Computed values

formula & space group & system & method & remark & result \\
\hline
clean C54-TiSi2(001) & - & S atom (bonded to 2 O, and to Si of the surface) of intact adsorbed SO2, surface concentration Γ = 0.64 nm⁻² & r2SCAN ΔSCF on r2SCAN+rVV10 geometries & its lab check passed, but had no case like this; the thin slab distorts; the surface is metastable, as it has a lower form; at best metastable, as a reacted form is lower & S 2p3/2 binding energy (referenced to the Fermi level, calibrated to one measured line) 165.20 eV \\
surface reaction Si3H8* → SiH3SiH2SiH2* + H* over CoSi(100) (Co/Si termination) at an iPr-dad coverage of 0.6 per nm² & - & 1.56 nm² cell, iPr-dad: 1,4-diisopropyl-1,4-diazabutadiene & harmonic transition-state theory on RPBE//rev-vdW-DF2 & an adsorbate has partly split; an adsorbed state may be short-lived; it may split as it lands & decadic logarithm of the forward rate coefficient in s⁻¹ at 200 °C 13.0; decadic logarithm of the forward rate coefficient in s⁻¹ at 300 °C 13.1; decadic logarithm of the forward rate coefficient in s⁻¹ at 400 °C 13.1 \\
cubic O3Y2 & Ia-3 & Ge replacing Y, Y site surrounded by 6 O atoms averaging 2.28 Å away, m_tot(q = 0) = 1 μB, m_tot(q = -1) = 0 μB & HSE06 & one charge is never the lowest (negative U); such energies were too low in their lab check & vertical photoluminescence energy for electron capture at charge 0 0.99 eV; vertical optical transition energy for electron ionization at q = -1 4.00 eV \\
tin diffusion along the coincidence-site-lattice interface between iridium (111) and titanium-terminated TiN(111) & - & 16:13 coincidence cell, rotation angle 13.9°, TiN strained by 0.8% and 0.8% & RPBE & the same calculation in r2SCAN missed its lab check; an idealized interface; metastable, as the host can rebuild around the defect & migration energy of the Sn–vacancy pair on Ir sites along [-101] 2.41 eV; migration energy of the Sn–vacancy pair on Ir sites along [1-21] 2.41 eV \\
adsorbate-free anatase TiO2(101) & - & ordered monolayer of the thiol C7H8S (R-SH → RS* + H*, R = benzyl, H* on a surface anion) & BEEF-vdW on rev-vdW-DF2 geometries & this kind of calculation missed its lab check; at one density or more, protons moved, so the layer isn't quite the equation's product & grafting density giving the lowest per-molecule energy (of 2.58, 3.45 and 5.17) 2.58 molecules/nm² \\
PtAl2 & Fm-3m & fluorite-type structure, under a constant hydrostatic tension of 2 GPa, in tension along [100], other stresses relaxed, stress and strain counted from the hydrostatic state & r²SCAN & past the first instability in r2SCAN & tensile Cauchy stress σ at a strain of 10% 8.12 GPa; tensile Cauchy stress σ at a strain of 12.5% 9.84 GPa; tensile Cauchy stress σ at a strain of 15% 11.9 GPa; tensile Cauchy stress σ at a strain of 17.5% 13.8 GPa; tensile Cauchy stress σ at a strain of 20% 16.0 GPa; tensile Cauchy stress σ at a strain of 22.5% 18.3 GPa \\
amorphous oxide with a metal composition of In:Ga:Zn = 2:3:1 & - & Zn atom (bonded to 4 O; 2.89 Å from the defect) at interstitial H (charge -1; as H on metal; nearest metals Zn at 1.7 Å, Ga at 2.0 Å, In at 2.2 Å, In at 2.3 Å and Zn at 2.9 Å) & r²SCAN & not checked against measurements; a learned potential made the glass; usually not the lowest form at this charge; without the cell's charged background, about 0.2 eV higher per unit of positive charge; with the core hole its sign may differ & initial-state Zn 1s binding energy relative to the average for zinc in the defect-free film 0.05 eV; initial-state Zn 1s core-level shift (CLS) from the same atom's binding energy in the pristine structure 0.10 eV \\
reaction Rh(hfac)(CO)2* → Rh(hfac)(CO)* + CO* on Rh(211) precovered with 5.6 CO per nm² & - & 1.78 nm² cell, hfac: hexafluoroacetylacetonate & r2SCAN+rVV10//rev-vdW-DF2 & the same calculation in rev-vdW-DF2 missed its lab check on clean surfaces' barriers; the slab's lower magnetic state isn't used; it binds differently on the clean surface & transition-state energy relative to that on the clean surface, both referenced to the gas phase 1.36 eV \\
an extra B atom in amorphous Ni60Nb40 & - & relaxed from the largest voids, mean over sites & r²SCAN & a learned potential made the glass & Bader charge of B at the saddle point of the lowest-barrier hop -0.62 e; Bader atomic volume of B at the saddle point of the lowest-barrier jump 9.3 Å3; local magnetic moment of B at the transition state of the lowest-barrier jump 0 μB; dNN(B) at the saddle point of the lowest-barrier hop 1.96 Å \\
extra Si atom at an interstitial site near the SiO2/Si3N4 interface & - & 1.8 Å into the amorphous SiO2 from interface 1, bonded to 1 N + 2 O + 1 Si at charge +2, bonded to 2 O + 2 Si at charge 0, Fermi level at the VBM of amorphous Si3N4, against Si & HSE06 & one site in one model; includes a wider rearrangement of the stack; the defect moves or rebonds away from this site; not checked against measurements & formation energy (q = 0) 2.01 eV \\
F⁻ attack on a Si(OSiH3)(OH)2-OSiH3 cluster representing SiO2 with Si–O bond rupture in aqueous medium & - & 1 extra explicit H2O, 1 M etchant, associative mechanism & ωB97M-V/SMD//B3LYP-D4 & this method missed its lab check; with so few waters the separated reactants lie too high, so the etchant seems too reactive & relative electronic energy of the pre-reactive complex (separated reactants set to zero) -65.6 kJ mol⁻¹; ΔE_elec of TS1 (Si-F formation) vs. separated reactants -59.1 kJ mol⁻¹; relative electronic energy of the adduct intermediate (separated reactants set to zero) -75.0 kJ mol⁻¹; second-step (Si–O bond scission) transition-state electronic energy relative to the reactants at infinite separation -30.8 kJ mol⁻¹; relative electronic energy of the product complex (separated reactants set to zero) -49.2 kJ mol⁻¹ \\
baddeleyite-type HfO2 & - & W replacing Hf next to Sc replacing Hf, charge -1, spin 1, about C1 symmetry, nucleus: Hf with 7 O at 2.04 to 2.25 Å, 3.42 Å from the atom with the most spin & DD-PBE0 on HSE06 geometries & - & spin density integrated over the atom's Voronoi cell 0.006 electrons \\
amorphous In-Ga-Zn oxide (In:Ga:Zn = 3:1:1) & - & In atom (bonded to 6 O; 3.11 Å from the defect) at interstitial H (charge -1; as a hydroxyl; nearest metals Ga at 2.5 Å, In at 2.6 Å, In at 2.6 Å, Ga at 2.6 Å and In at 3.1 Å) & r²SCAN & such values missed their lab check, which had only other elements; a learned potential made the glass; metals trap two of the electrons, and in HSE06 such forms are almost never as stable as charge +1 & ¹¹⁵In C_Q 171 MHz; EFG asymmetry parameter η 0.27 \\
gas-phase ion-pair formation e⁻ + GeCl(NMe2)2 → GeCl(NMe2)⁻ + NMe2⁺ (rearranged) + e⁻ & - & - & ωB97M-V//ωB97X-D3(BJ) & not checked against measurements & 0 K thermochemical limit for the reaction 6.07 eV \\
In on Zr's site in amorphous Ni50Zr50 & - & mean over sites & PBEsol on r2SCAN geometries & not checked against measurements; a learned potential made the glass; only 2 sites gave a value; sites were chosen for an easy hop of the host's atom & solute–vacancy binding energy for an adjacent Zr vacancy (positive = attraction) 0.01 eV; migration barrier into a neighboring Zr vacancy 0.25 eV \\
AlN(10-10) with NH2 singly capping each uppermost Al and H singly capping each uppermost N, 4.3 NH2 per nm² of which are substituted by Br & - & removal of one surface atom as AlBr3(g), surface unit cell of 0.93 nm² & r2SCAN+rVV10 & not checked against measurements; an upper bound & minimum removal energy over the sites sampled, any ligands coming from the surface 10.30 eV \\
cubic gallium antimonide GaSb & F-43m & Sb primary knock-on atom (PKA), single 11.9 eV recoil event, 4 Ga nearest neighbours, 144-atom supercell at 0 K, initial velocity ~3° from [111] and 68° from the vector to one of those neighbours, aimed to miss the Ga atom 4.5 Å ahead by 2.3 Å & HSE06 on r2SCAN geometries & not checked against measurements & trajectory maximum of E_pot − E_pot(perfect crystal) 11.04 eV \\
gaseous dichlorosilane (SiH2Cl2) & - & Si atom (bonded to 2 H and 2 Cl), isolated, in vacuum & CCSD(T) with a fixed core hole on r2SCAN+rVV10 geometries & - & ΔBE(Si 2p3/2) vs. gas-phase SiH4 (reference Si bonded to 4 H) 1.68 eV \\
amorphous SiO2 with 4.1 OH per nm² & - & reaction O-H* + O-TiBr3* → (O)2TiBr2* + HBr (later ligand exchange; following O-H* + TiBr4 → O-TiBr3* + HBr; the grafted Ti is bonded to one O and one OH of the surface), 1.45 nm² cell & transition-state theory on HSE06-D3(BJ)//r2SCAN+rVV10 & r2SCAN+rVV10 missed its lab check on barriers; one patch of a glass that a learned potential made & base-10 logarithm of the barrier-crossing rate constant in s⁻¹ at 100 °C 4.3; base-10 logarithm of the barrier-crossing rate constant in s⁻¹ at 200 °C 5.9; base-10 logarithm of the barrier-crossing rate constant in s⁻¹ at 300 °C 7.0; base-10 logarithm of the barrier-crossing rate constant in s⁻¹ at 400 °C 7.7 \\
hexagonal niobium nitride NbN & P-6m2 & Bi diffusion via vacancies, substituting for Nb, as a complex with a vacant Nb site & optB86b-vdW on r2SCAN geometries & not checked against measurements; activation energies built on it missed their lab check & barrier to migration parallel to the (001) plane 3.12 eV; upper limit on the migration energy for diffusion in all three dimensions 3.45 eV; highest saddle-point energy for solute jumps, relative to the most stable solute–vacancy pair 1.70 eV \\
hexagonal BN & - & Si replacing B, at the measured lattice, charge 0, spin 1/2, about C3v symmetry, nucleus: N with 3 B at 1.45 Å, 3.08 Å from the atom with the most spin & HSE06 & - & ¹⁴N Fermi contact hyperfine constant 15.6 MHz; dipolar hyperfine coupling T of ¹⁴N (A∥ = A_iso + 2T) 3.73 MHz; ¹⁴N nuclear quadrupole coupling constant -0.20 MHz; EFG asymmetry parameter η 0.00; spin density integrated over the atom's Voronoi cell 0.085 electrons; s-projected spin magnetization within the atom's PAW sphere 0.006 electrons \\
Al(CH3CH(CH2)CH3)(CH2CHCH2)(ads) on Ni2Al3(10-11) with outermost Al layer & - & - & rev-vdW-DF2 & this method missed its lab check & E_form (ref. Al(s), CH4(g), H2(g)) 3.95 eV \\
third intermediate (INT3) in the aqueous cleavage of the Si-N bond of SiF3-NHSiH3, a silicon nitride cluster model, by the OH⁻ anion & - & 6 further explicit waters, etchant at 1 mol/L, associative path; at this point: adduct & ωB97M-V/SMD//B3LYP-D4 & - & bond order (Wiberg) of the Si–N linkage to the departing fragment 0.39; IAO atomic charge at the Si centre 1.92 e; IAO partial charge of the leaving nitrogen atom -0.93 e \\
diffusion of the Si vacancy along the (112)[1-10] symmetric tilt grain boundary in C11b MoSi2 & - & - & r²SCAN & not checked against measurements & Em along [1-10] 1.18 eV; Em along [11-1] 1.45 eV; lowest-direction migration energy relative to bulk 0.60 eV; migration barrier in the easiest direction minus the bulk's, plus the segregation energy -0.85 eV \\